With r²SCAN, we obtain for Cl$_3$La$_5$O$_{10}$Te$_2$ in C2/m, no. 12 a mean Bader basin volume V$_{Bader}$ of La of 19.1 Å3, a mean Bader basin volume V$_{Bader}$ of Te of 19.7 Å3, a mean Bader basin volume V$_{Bader}$ of Cl of 33.0 Å3 and a mean Bader basin volume V$_{Bader}$ of O of 14.9 Å3.